Computed values

At the r2SCAN meta-GGA level, Al2AgLa2Si [#12] shows a net spin moment of 0.00 μ_B/atom. At the r2SCAN meta-GGA level, AgGdSb2 [#129] shows a net spin moment of 0.00 μ_B/atom. According to DFT (PBE), LiSi2B [P42/ncm] has a net spin moment of 0.00 μ_B/atom. At the r2SCAN+rVV10 level, FeMnCsTe3 [#12] shows a net spin moment of 0.00 μ_B/atom. According to rev-vdW-DF2, LiAgBr4 [C2/c] has a net spin moment of 0.00 μ_B/atom. According to r2SCAN+U+rVV10, rubidium tetrachloromanganate(II) (Rb2MnCl4) [#139] has a net spin moment of 0.00 μ_B/atom. According to r2SCAN meta-GGA, Ir4Mn3 [#63] has a net spin moment of 0.00 μ_B/atom. According to rev-vdW-DF2, DyKS2 [#166] (remark: 4f moments left out) has a net spin moment of 0.00 μ_B/atom. At the r2SCAN meta-GGA level, CrPdO2 [#166] shows a net spin moment of 0.00 μ_B/atom. According to r2SCAN+rVV10, AgZrCl7 [P-1] has a net spin moment of 0.00 μ_B/atom. According to r2SCAN+rVV10, BaCu2ThSe4 [P-3m1] has a net spin moment of 0.00 μ_B/atom. According to DFT (PBE), Al4Ir3Si3 [#229] has a net spin moment of 0.00 μ_B/atom. According to DFT (PBE), Be5CN2 [#119] has a net spin moment of 0.00 μ_B/atom. At the r2SCAN+rVV10 level, FeCsSe2 [#15] shows a net spin moment of 0.75 μ_B/atom. According to DFT (PBE), Heusler Rh2MnSn [Fm-3m] has a net spin moment of 1.20 μ_B/atom. In experiments on it, the saturation moment per atom is 0.775 μB (Heusler, 5 K). At the r2SCAN+rVV10 level, calcium magnesium silicide (CaMgSi) [#62] shows a net spin moment of 0.00 μ_B/atom.